Calculated properties

crystal; space group; theory; calculated bandgap [eV]
Fe13Si3; Pm-3m; r2SCAN meta-GGA; 0.0